Calculated properties

- beta-GaSe [P63/mmc], sheet, 1 layer: r²SCAN+D3(BJ) electron affinity 3.60 eV [observed: GaSe (phase not stated): electron affinity 3.35 eV]
- TaPO5, (100) surface slab, roughly 10 angstroms thick, using the ordered phase's crystallographic axes, outermost oxygen atoms replaced by sulfur: GGA-PBE electron affinity 4.76 eV
- ScInN2 [R-3m], (11-20) surface, 8.2 Å film: r²SCAN electron affinity 3.72 eV
- zinc-blende InSb [F-43m], (110) surface, 13.8 Å film: r²SCAN electron affinity 3.95 eV [observed: electron affinity 4.59 eV (single crystal, (110) face, photoelectric threshold minus gap)]